When Al₆NiRh₃ [Amm2] is calculated with LDA (remark: doubtful: it includes the strain energy of another functional's geometry), the energy of formation is -0.8 eV/atom.
We ran HSE06 on ordered Ga₀.₂₅Al₀.₇₅P₀.₇₅Sb₀.₂₅ [Cm] and found that its energy of formation is -0.5 eV/atom.